DFT results

Ag5InSn [P4/mmm], Ge substituting for Sn, 1 in 4
functional: r2SCAN
remark: doubtful: a reported test of magnetic order or of stability may not show what is said of it
lattice parameter a: 4.296 Å
c-axis lattice parameter: 7.528 Å